Calculations on an O atom (bonded to 1 In and 3 Zn; 3.99 Å from the defect) at an O vacancy holding two H (charge +2; as one H on metal and a hydroxyl; the missing O was bonded to 3 Zn; nearest metals Zn at 1.8 Å, Zn at 2.2 Å, Zn at 2.5 Å, Zn at 3.2 Å and In at 3.7 Å) in non-crystalline InGaZnO4 formed by cooling at 270 kelvin per picosecond with r²SCAN (remark: not checked against measurements; a learned potential made the glass; without the cell's charged background, about 0.2 eV higher per unit of positive charge; with the core hole its sign may differ) yield an O 1s binding energy shift in the initial-state approximation, relative to the O mean in the pristine film of 0.06 eV and an initial-state ΔBE(O 1s) vs. the same atom without the defect of 0.37 eV.